{"formula": "LiAgTa2Te6", "sg": "C2/m", "case": "neutral Te vacancy (next to 2 Li, 3 Ta and 7 Te), 30-atom cell", "xc": "DFT (PBE)", "D(E) averaged from about 0.4 eV below to about 0.4 eV above E_F [states/eV per atom]": 0.293}
{"formula": "Ge3C", "sg": "R3m", "xc": "DFT (PBE)", "D(E) averaged from about 0.4 eV below to about 0.4 eV above E_F [states/eV per atom]": 0.134}
{"formula": "NbAsI", "sg": "Cm", "xc": "DFT-LDA", "D(E) averaged from about 0.4 eV below to about 0.4 eV above E_F [states/eV per atom]": 0.571}
{"formula": "Si6CGe5", "sg": "P3m1", "xc": "DFT (PBE)", "D(E) averaged from about 0.4 eV below to about 0.4 eV above E_F [states/eV per atom]": 0.074}
{"formula": "LiPdAl2", "sg": "Fm-3m", "xc": "DFT-LDA", "D(E) averaged from about 0.4 eV below to about 0.4 eV above E_F [states/eV per atom]": 0.211}
{"formula": "In3SbBi2", "sg": "Pmm2", "case": "neutral In vacancy (site 3 of 4), 24-atom cell", "xc": "DFT-LDA", "remark": "doubtful", "D(E) averaged from about 0.4 eV below to about 0.4 eV above E_F [states/eV per atom]": 0.400}
{"formula": "ZrHf5N6", "sg": "C2/m", "xc": "DFT (PBE)", "D(E) averaged from about 0.4 eV below to about 0.4 eV above E_F [states/eV per atom]": 0.317}
{"formula": "ordered AgCoAl0.5Ga0.5O3", "sg": "Pmm2", "xc": "PBE+rVV10L", "remark": "not the ground state", "D(E) averaged from about 0.4 eV below to about 0.4 eV above E_F [states/eV per atom]": 0.361, "electron spin polarization in an energy window around E_F [%]": -89.26, "largest single-site spin moment (m_max) [Bohr magnetons]": 2.545}
{"formula": "ordered TaW0.5Mo0.5S4", "sg": "Pmm2", "case": "substitutional chlorine impurity at the sulfur site (Cl_S) (next to 1 Mo and 2 Ta), 12.5% Cl-doped", "xc": "PBE+D3(BJ)", "D(E) averaged from about 0.4 eV below to about 0.4 eV above E_F [states/eV per atom]": 0.234}
{"formula": "ordered Sn0.5Si0.125Ge0.375", "sg": "P3m1", "xc": "DFT (PBEsol)", "D(E) averaged from about 0.4 eV below to about 0.4 eV above E_F [states/eV per atom]": 0.140}
{"formula": "YAg", "sg": "Pm-3m", "xc": "DFT-LDA", "D(E) averaged from about 0.4 eV below to about 0.4 eV above E_F [states/eV per atom]": 0.889}
{"formula": "AuLaSb2", "sg": "P4/nmm", "case": "substitutional yttrium impurity at the lanthanum site (Y_La), 12.5% Y-doped", "xc": "DFT-LDA", "D(E) averaged from about 0.4 eV below to about 0.4 eV above E_F [states/eV per atom]": 0.306}
{"formula": "Co4Pt2TiNiAl8", "sg": "Imm2", "xc": "DFT (PBE)", "D(E) averaged from about 0.4 eV below to about 0.4 eV above E_F [states/eV per atom]": 0.546, "mixing energy relative to Co2PtNiAl4 and Co2PtTiAl4 in the Amm2 structure [meV atom⁻¹]": 4.509}
{"formula": "osbornite (titanium nitride)", "case": "neutral titanium vacancy defect (Vac_Ti), simulation box of 32 atoms", "xc": "DFT (PBE)", "remark": "doubtful: the k-mesh, or the interpolation on it, may be too coarse", "D(E) averaged from about 0.4 eV below to about 0.4 eV above E_F [states/eV per atom]": 0.411}
{"formula": "MoSTe", "sg": "Pm", "case": "substitutional bismuth impurity at the tellurium site (Bi_Te) (site 2 of 4), 12.5% Bi-doped", "xc": "DFT-LDA", "D(E) averaged from about 0.4 eV below to about 0.4 eV above E_F [states/eV per atom]": 0.417}
{"formula": "lutetium nickel borocarbide (LuNi2B2C)", "sg": "I4/mmm", "case": "substitutional iron impurity at the nickel site (Fe_Ni), 25% Fe-doped", "xc": "DFT (PBE)", "D(E) averaged from about 0.4 eV below to about 0.4 eV above E_F [states/eV per atom]": 0.281}